Calculated properties

BiAsS3 (Pnma, orthorhombic)
functional: r2SCAN+rVV10
density: 5.09 g/cm³

Sr10Mg5W3Mo2O30 (I4/m)
functional: DFT (r2SCAN)
density: 5.98 g/cm³

Pd2PtTe6 (C2/m)
functional: r2SCAN+rVV10
remark: elastically unstable
density: 8.12 g/cm³

Rb3Bi3US8 (R-3m, rhombohedral)
functional: r2SCAN+rVV10
density: 5.09 g/cm³

AgAu4Ge (Amm2, orthorhombic)
functional: DFT (r2SCAN)
density: 15.2 g/cm³

Sr3CrN4 (Pmn21)
functional: DFT (r2SCAN)
remark: elastically unstable
density: 4.24 g/cm³

MgHf3Rh4 (R-3m, rhombohedral)
functional: DFT (r2SCAN)
remark: elastically unstable
density: 12.1 g/cm³

TiPd2 (I4/mmm, tetragonal)
functional: DFT (r2SCAN)
remark: elastically unstable
density: 9.48 g/cm³

Li2SiAs2 (Ibam, orthorhombic)
functional: DFT (r2SCAN)
density: 3.18 g/cm³

Sn3Sb (Imm2)
functional: r2SCAN+rVV10
density: 7.16 g/cm³

Ac(NO3)(OH)2 (P21, monoclinic)
functional: r2SCAN+rVV10
density: 5.31 g/cm³

Sr2Pt3AgBi4 (P-4m2)
functional: r2SCAN+rVV10
density: 11 g/cm³

Ag4BiF7 (C2/m, monoclinic)
functional: r2SCAN+rVV10
density: 7.04 g/cm³

Ce3AmZr4O14 (R-3m)
functional: r2SCAN+U
density: 6.73 g/cm³

La4RhZn3 (P4/mmm, tetragonal)
functional: DFT (r2SCAN)
density: 6.93 g/cm³

BaAu2GaGe (P4/nmm, tetragonal)
functional: DFT (r2SCAN)
density: 9.78 g/cm³

BaAgF6 (R-3m, rhombohedral)
functional: DFT (r2SCAN)
density: 5.04 g/cm³

Hf8ON2 (C2/m, monoclinic)
functional: DFT (r2SCAN)
density: 13.3 g/cm³

Ca2RhO4 (Pbam)
functional: DFT (r2SCAN)
density: 4.78 g/cm³

Ca2SnO4 (P42/ncm, tetragonal)
functional: DFT (r2SCAN)
density: 4.60 g/cm³

CsDy2Cu3S5 (Cmcm, orthorhombic)
functional: DFT (r2SCAN)
density: 5.77 g/cm³

BaIrPdIn2 (P4/nmm, tetragonal)
functional: DFT (r2SCAN)
density: 9.16 g/cm³

CuNiRhF6 (P42nm, tetragonal)
functional: r2SCAN+U
density: 5.30 g/cm³

CaPtF5 (C2/c, monoclinic)
functional: DFT (r2SCAN)
density: 4.92 g/cm³